Calculated properties

With GGA-PBE, we obtain for a (100)-oriented film of O2Si (around 10 Å in thickness) a computed band gap of 4.53 eV.
With DFT-LDA, we obtain for a freestanding sheet of rhombohedral CdCl2 in R-3m, #166 (4L) a cleavage energy of 0.22 J/m2.